Computed values

At the GGA-PBE level, orthorhombic AgAuCsCl$_{3}$ in Ama2, No. 40 (+1.2% biaxial strain parallel to (001)) shows an energy relative to the unstrained cell of 0.337 meV/atom and a mean in-plane stress, positive in tension of 0.126 GPa.